Ti3Sn7O20 (Cmmm), at 300 K by r²SCAN => median free path (heat carriers) 58 nm, median speed (heat carriers) 3.6 km/s, median lifetime (heat carriers) 12 ps
LaYbS3 (Pnma), at 600 K by r²SCAN => frequency below which heat is carried in 100 nm grains (50%) 46 cm-1, frequency below which heat is carried in 100 nm grains (90%) 121 cm-1